Computed values

crystal, case, theory, remark, result
"fluorinated w-ZnO(10-10), 11.9 F nm⁻²", "surface Zn atom (bonded to 2 O and 2 F, and to O of the adsorbate; 2.6 Å below the adsorbate-free surface's top heavy atom) beside reacted acetylacetone (enol) (split into C5H7O2 (on Zn) and H (on O)), coverage 0.75 × 10¹⁴ cm⁻²", PBEsol ΔSCF on r2SCAN+rVV10 geometries, "its lab check passed, but had no case like this; the surface is metastable, as it has a lower form; other products may be lower", Zn 2p3/2 binding energy shift relative to the substrate peak 0.57 eV
hydroxylated β-Ga2O3(010) surface with 5.8 terminal and 5.8 bridging OH groups per nm², "Zn atom (in HOZn; bonded to O, and to 3 O of the surface) of the adsorbed product of the step O-ZnEt* + H2O → O-Zn(OH)* + C2H6 (earlier: ZnEt2 binds at O-H and loses Et as C2H6), coverage 0.73 × 10¹⁴ cm⁻²", PBEsol ΔSCF on r2SCAN+rVV10 geometries, not checked against measurements; the product may have lower forms, Zn 2p3/2 XPS shift relative to Zn bonded to 2 C in diethylzinc vapor -1.30 eV